Computed values

O vacancy plus H close to the interface between amorphous Al2O3 and a WSe2 monolayer, 1.7 Å deep in a-Al2O3, measured from interface 1
functional: r2SCAN+rVV10
remark: one site in one model; shallow levels aren't counted
stable charge across the gap of monolayer WSe2: 1 e